Simulation summary

ZnInAl (space group Pm, no. 6)
functional: DFT (r2SCAN)
intraband plasma frequency: 6.89 eV
√⟨v_F²⟩: 10.9 ×10⁵ m/s
electrical resistivity times electron MFP: 12.1 ×10⁻¹⁶ Ω m²
lowest free-carrier plasma energy: 5.83 eV
maximum plasma frequency: 7.62 eV
ρλ product along the best axis: 10.1 ×10⁻¹⁶ Ω m²

CaMgZn (space group P21/c, no. 14)
functional: DFT (r2SCAN)
average QTAIM charge of Ca: 1.31 e
average QTAIM charge of Mg: 0.82 e
average QTAIM charge of Zn: -2.14 e

PtV2Te6 (space group C2/m, no. 12)
functional: r²SCAN+rVV10
size of the spin moment per vanadium atom with spin-orbit interaction included: 0.71 μB

C12H8Br2GeN2 (space group C2/c, no. 15)
functional: hybrid DFT (HSE06)
calculated bandgap: 2.25 eV